Computed values

[r2SCAN+rVV10] CdCa₂P₂ (Cmc2₁): density = 3.61 g/cm³, energy above competing phases = -46 meV/atom, cohesive energy = 3.66 eV/atom
[r²SCAN] permingeatite (Cu₃SbSe₄): density = 5.76 g/cm³, energy above competing phases = -13 meV/atom, cohesive energy = 3.28 eV/atom, states at Fermi level = 0.24 per eV per atom; vs experiment: density = 6 g/cm³ (298 K, pycnometric)
[r2SCAN+rVV10] MnRb₂Cl₄F₂ (I4/mmm): density = 3.16 g/cm³, energy above competing phases = 36 meV/atom, cohesive energy = 3.54 eV/atom
[r2SCAN+rVV10] SnGaCsTe₄ (C2/c): density = 4.49 g/cm³, energy above competing phases = 56 meV/atom, cohesive energy = 3.01 eV/atom